First-principles data

ion-pair dissociation of gaseous Sn(NH2) into Sn⁺ and NH2⁻ by electron impact by PBE0-D3(BJ)//ωB97X-D3(BJ) (remark: not checked against measurements) → reaction threshold energy from thermochemistry at 0 K 9.59 eV